Computed values

| formula | space group | case | functional | remark | defect formation enthalpy ΔHf [eV] | measured |
|---|---|---|---|---|---|---|
| tetragonal NbW4 | I4/mmm, tetragonal | neutral vacancy on the tungsten sublattice (next to 8 W), W-rich case, periodic cell with 25 atoms | r2SCAN meta-GGA | - | 4.45 | - |
| tetragonal ZrCuSiAs | P4/nmm, tetragonal | neutral silicon antisite on the copper site, relative to the pure elements, supercell of 32 atoms | DFT-LDA | doubtful: it includes the strain energy of another functional's geometry | 1.79 | - |
| monoclinic Mg5Cd | C2/m, monoclinic | neutral cadmium interstitial, Mg-rich case, periodic cell with 36 atoms | DFT (PBE) | - | 1.84 | - |
| monoclinic KCu3S2 | C2/m, monoclinic | neutral vacancy on the copper sublattice (10-fold site), relative to the pure elements, supercell of 36 atoms | DFT (PBEsol) | - | 0.21 | - |
| Heusler FeCo2Si | - | neutral vacancy on the silicon sublattice, relative to the pure elements, supercell of 32 atoms | PET-OMat-S (machine-learned potential) | - | 2.36 | - |
| rhombohedral Ge3Si | R-3m, rhombohedral | neutral vacancy on the germanium sublattice (site 2 of 3), +1% equibiaxial strain in (0001) ∥ cubic {111}, supercell size: 32 atoms, μ at the Ge-rich limit | DFT (PBE) | doubtful | 2.17 | - |
| rhombohedral ScInN2 | R-3m, rhombohedral | neutral vacancy on the nitrogen sublattice, relative to the pure elements, supercell of 28 atoms | SevenNet-0 (machine-learned potential) | - | 2.66 | - |
| rhombohedral PbCdTe2 | R-3m, rhombohedral | neutral lead antisite on the cadmium site, relative to the pure elements, supercell of 28 atoms | MACE-MPA-0 (machine-learned potential) | - | -0.11 | - |
| Pd | - | neutral monovacancy, relative to the pure elements, supercell of 27 atoms | DFT (PBE) | - | 1.32 | Pd (fcc, Fm-3m): vacancy formation energy 1.85 eV |
| rhombohedral CoPtSi4 | R-3m, rhombohedral | neutral cobalt antisite on the platinum site, relative to the pure elements, supercell of 24 atoms | DFT (PBEsol) | - | 0.10 | - |
| monoclinic HfO2 | - | neutral hydrogen at an interstitial site, O-rich case, periodic cell with 24 atoms | DFT (PBE) | - | 2.55 | - |
| rhombohedral MgZnO2 | R3m, rhombohedral | neutral vacancy on the zinc sublattice (site 1 of 2), relative to the pure elements, supercell of 32 atoms | DFT (PBE) | - | 5.41 | - |